Within rVV10, the point defect Pb<sub>In</sub> in MgInF<sub>5</sub> (space group No. 15) (on 1 of 4 sublattice sites) is found to have a total spin magnetic moment of the cell of 1 Bohr magnetons and a maximum local spin moment of 0.337 Bohr magnetons.
As substituting for O (next to 1 Sn) in Ruddlesden-Popper Ba2SnO4 (space group I4/mmm) (1 in 20) was studied in DFT (LDA), where its total spin magnetic moment of the cell equals 1 Bohr magnetons and its maximum local spin moment equals 0.323 Bohr magnetons.
Within DFT (PBEsol), Hf substituting for Zn in wurtzite ZnS (space group P63mc) (1 in 18) (remark: doubtful: the moment doesn't fit the electron count, so bands are partly filled on this k-mesh) is found to have a total spin magnetic moment of the cell of 1.75 Bohr magnetons and a maximum local spin moment of 0.649 Bohr magnetons.
Within vdW-DF2, Ba substituting for K in K2B2S7 (space group P-1) (1 in 8) is found to have a total spin magnetic moment of the cell of 1.005 Bohr magnetons and a maximum local spin moment of 0.285 Bohr magnetons.
Within Hartree-Fock, the point defect Fe<sub>Hf</sub> in tetragonal HfO<sub>2</sub> (dopant: Fe, 6.25%) is found to have a total spin magnetic moment of the cell of 4 Bohr magnetons and a maximum local spin moment of 4.243 Bohr magnetons.
Within DFT (r2SCAN), As substituting for S (next to 1 Mn and 2 Nb) in a sheet of NbMn2S6 (1 in 18) (remark: doubtful) is found to have a total spin magnetic moment of the cell of 16.5 Bohr magnetons.
Within DFT (r2SCAN), the neutral point defect V<sub>P</sub> (site 6 of 8) in ordered In<sub>0.25</sub>Ga<sub>0.625</sub>Al<sub>0.125</sub>P (space group No. 156) (48-atom supercell) (remark: doubtful) is found to have a total spin magnetic moment of the cell of 1 Bohr magnetons.
Within r2SCAN+D4, a neutral As vacancy (next to 3 Ga and 1 In) in InGa3N2As2 (space group P3m1) (32-atom cell) (remark: doubtful) is found to have a total spin magnetic moment of the cell of 0.222 Bohr magnetons and a maximum local spin moment of 0.023 Bohr magnetons.
Within DFT (PBEsol), the point defect Cl<sub>S</sub> in MnS (space group No. 36) (on 1 of 16 sublattice sites) (remark: doubtful) is found to have a total spin magnetic moment of the cell of 0.167 Bohr magnetons and a maximum local spin moment of 3.841 Bohr magnetons.
Within TASK, the point defect Bi<sub>Ge</sub> in GeS<sub>2</sub> (space group No. 137) (on 1 of 8 sublattice sites) (remark: doubtful: the moment doesn't fit the electron count, so bands are partly filled on this k-mesh) is found to have a total spin magnetic moment of the cell of 0.778 Bohr magnetons and a maximum local spin moment of 0.133 Bohr magnetons.
The point defect Ti<sub>Bi</sub> (site 2 of 3) in Bi<sub>2</sub>S<sub>3</sub> (space group No. 2) (on 1 of 12 sublattice sites) was studied in r2SCAN+D3(BJ), where its total spin magnetic moment of the cell equals 1 Bohr magnetons and its maximum local spin moment equals 0.852 Bohr magnetons.
The point defect Mn<sub>Ti</sub> (site 1 of 2) in La<sub>2</sub>Ti<sub>2</sub>SiO<sub>9</sub> (space group No. 12) (on 1 of 4 sublattice sites) was studied in DFT (PBEsol), where its total spin magnetic moment of the cell equals 3 Bohr magnetons and its maximum local spin moment equals 2.450 Bohr magnetons.
Within GAM, the point defect Ca<sub>Ga</sub> in hexagonal GaN (on 1 of 18 sublattice sites) is found to have a total spin magnetic moment of the cell of 0.999 Bohr magnetons and a maximum local spin moment of 0.154 Bohr magnetons.
Within hybrid DFT (HSE06), the point defect Ge<sub>Bi</sub> in SrBi<sub>2</sub>O<sub>6</sub> (space group No. 162) (on 1 of 6 sublattice sites) is found to have a total spin magnetic moment of the cell of 1 Bohr magnetons and a maximum local spin moment of 0.150 Bohr magnetons.
The neutral point defect V<sub>Ti</sub> in TiRuFeGe (space group No. 216) (32-atom supercell) was studied in r2SCAN+rVV10 (remark: doubtful), where its total spin magnetic moment of the cell equals 4.094 Bohr magnetons and its maximum local spin moment equals 1.994 Bohr magnetons.
The point defect Sn<sub>P</sub> (next to 4 In) in In<sub>3</sub>Ga<sub>4</sub>P<sub>4</sub>As<sub>3</sub> (space group No. 160) (on 1 of 12 sublattice sites) was studied in DFT (r2SCAN) (remark: doubtful: the moment doesn't fit the electron count, so bands are partly filled on this k-mesh), where its total spin magnetic moment of the cell equals 0.556 Bohr magnetons and its maximum local spin moment equals 0.092 Bohr magnetons.